First-principles data

monolayer of AlInSe3 adopting the α-In2Se3 structure, layer sequence Se–In–Se–Al–Se from top to bottom, uniform switching at fixed lattice from fourfold-below, sixfold-above, s = path length summed over all atoms, polar form having its fourfold metal below
functional: r2SCAN+rVV10
remark: not checked against measurements
central-anion displacement above the metal mid-height at s = 2.45 Å: -0.10 Å
central-anion displacement above the metal mid-height at s = 2.84 Å: -0.22 Å
central-anion displacement above the metal mid-height at s = 3.25 Å: -0.32 Å
central-anion displacement above the metal mid-height at s = 3.64 Å: -0.40 Å
central-anion displacement above the metal mid-height at s = 4 Å: -0.46 Å
central-anion displacement above the metal mid-height at s = 4.36 Å: -0.49 Å